Crystal & Space group & Functional & Result \\
\hline
tetragonal CaPdGaGe$_{2}$ & I$\bar{4}$m2, No. 119 & r²SCAN & ε″ (interband, 3 eV) 17; ε″ (interband, 5 eV) 9.5 \\
tetragonal RhGa$_{5}$ & I4/mcm, No. 140 & r²SCAN & ε″ (interband, 0.5 eV) 61; ε″ (interband, 0.75 eV) 41; ε″ (interband, 1 eV) 29; ε″ (interband, 1.25 eV) 24; ε″ (interband, 1.5 eV) 26; ε″ (interband, 2 eV) 30 \\
tetragonal LaBi$_{2}$Sb & P4/mmm, No. 123 & r²SCAN+rVV10 & ε″ (interband, 3 eV) 15; ε″ (interband, 5 eV) 6.1 \\
cubic Ho$_{4}$Sb$_{3}$ & I$\bar{4}$3d, No. 220 & r²SCAN+rVV10 & ε″ (interband, 3 eV) 12; ε″ (interband, 5 eV) 11 \\
tetragonal CrMn$_{2}$ZnN & P4/mmm, No. 123 & r²SCAN & ε″ (interband, 3 eV) 12; ε″ (interband, 5 eV) 8.3 \\
Y3Mg3CuAuAl & P-6 & r²SCAN & ε″ (interband, 0.5 eV) 55; ε″ (interband, 0.75 eV) 55; ε″ (interband, 1 eV) 35; ε″ (interband, 1.25 eV) 24; ε″ (interband, 1.5 eV) 29; ε″ (interband, 2 eV) 18 \\
monoclinic Zr$_{3}$C$_{2}$ & C2/m, No. 12 & r²SCAN & ε″ (interband, 3 eV) 9.3; ε″ (interband, 5 eV) 9.2 \\
La2PdZn4Al3 & P-4m2 & r²SCAN & ε″ (interband, 0.5 eV) 84; ε″ (interband, 0.75 eV) 45; ε″ (interband, 1 eV) 31; ε″ (interband, 1.25 eV) 30; ε″ (interband, 1.5 eV) 29; ε″ (interband, 2 eV) 20 \\